gas-phase reaction NF2Cl → NF2 + Cl by a collision-limit estimate on ωB97M-V//PBE0-D3(BJ) (remark: not checked against measurements) → upper bound on log10(k∞/s⁻¹) at 200 °C 0.4, upper bound on log10(k∞/s⁻¹) at 300 °C 3.2, upper bound on log10(k∞/s⁻¹) at 400 °C 5.2
gas-phase reaction Ag(acac) → Ag + acac, acac: acetylacetonato by a collision-limit estimate on PBE0-D3(BJ) (remark: not checked against measurements) → upper bound on log10(k∞/s⁻¹) at 200 °C -7.1, upper bound on log10(k∞/s⁻¹) at 300 °C -2.9, upper bound on log10(k∞/s⁻¹) at 400 °C 0.1
gas-phase reaction GaCpCl2 → GaCpCl + Cl by a collision-limit estimate on PBE0-D3(BJ) (remark: not checked against measurements) → upper bound on log10(k∞/s⁻¹) at 200 °C -26.9, upper bound on log10(k∞/s⁻¹) at 300 °C -19.2, upper bound on log10(k∞/s⁻¹) at 400 °C -13.8
gas-phase reaction [TaBr5]2 → 2 TaBr5 by a collision-limit estimate on ωB97M-V//PBE0-D3(BJ) (remark: not checked against measurements) → upper bound on log10(k∞/s⁻¹) at 200 °C 12.9